First-principles data

| crystal | space group | system | theory | result |
|---|---|---|---|---|
| Na2ZnH2Te | Pmmn | - | r2SCAN+rVV10 | bulk modulus 25 GPa |
| Mg15Te4Se11 | P3m1 | (11-20) surface | r²SCAN | surface energy 0.45 J/m² |
| tetragonal Ba10CuB5N12 | P42/mnm | - | r²SCAN | formation energy -1.07 eV per atom |
| Ca3MgO4 | I-43m | - | HSE | calculated least direct gap 5.64 eV |
| CaCd3(OH)S3Cl | Pmc21 | - | HSE06+D3 | calculated band gap 2.38 eV |
| tetragonal NiZnAs | P-42m | - | r²SCAN | shear modulus 44 GPa; Young's modulus 117 GPa |
| triclinic Cs2Ta(O2)F5 | P1 | - | HSE | calculated least direct gap 5.48 eV; calculated band gap with spin-orbit coupling 5.36 eV |
| VO(AsO4) | P4/n | - | r2SCAN+rVV10 | calculated band gap 2.31 eV |
| rhombohedral BaHfP2 | R-3m | - | HSE | volume 24.5 Å³ per atom |
| Mn3Pt4Al | P4/mmm | (101) surface | RPA, on RPBE's structures | adsorption energy of H in the RPA -0.57 eV |
| Ti3InB | Pm-3m | - | r²SCAN | volume 16.1 Å³ per atom |
| orthorhombic K2ZnZrSe4 | Pmn21 | - | r2SCAN+rVV10 | volume 26.7 Å³ per atom |
| trigonal MgIn4Sn2Te5I4 | P3m1 | - | r²SCAN | density 5.12 g/cm³; energy above competing phases 14 meV/atom; cohesive energy 2.73 eV/atom |
| CaAl2SiO6 | P-1 | - | r²SCAN | volume 10.6 Å³ per atom |
| orthorhombic Be13C5N2 | Pnnm | - | r²SCAN | formation energy -0.49 eV per atom |
| V9Te8 | P3m1 | - | r²SCAN | bulk modulus 65 GPa |
| orthorhombic Ta2Os5Ga2 | Cmcm | - | r²SCAN | volume 14.9 Å³ per atom |
| tetragonal AgHgCdInSe4 | I-4 | - | r2SCAN+rVV10 | density 6.28 g/cm³; energy above competing phases 8 meV/atom; cohesive energy 2.82 eV/atom |
| monoclinic Hf12Si13 | P2/m | - | r²SCAN | volume 17.1 Å³ per atom |
| hexagonal TaFe2Be3 | P6/mmm | - | GGA-PBEsol | net magnetic moment 0.00 μB per atom |
| tetragonal CoPt8 | I4/mmm | - | r²SCAN | formation energy -0.08 eV per atom |
| tetragonal lanthanum fluorosulfide (LaSF) | P4/nmm | (110) surface plane | r²SCAN | surface energy 0.80 J/m² |
| rhombohedral ScReN3 | R3c | treated as non-magnetic | r²SCAN | volume 11.3 Å³ per atom |
| orthorhombic Pt3Ga2GeSi3 | Pmmn | - | r²SCAN | volume 16.7 Å³ per atom |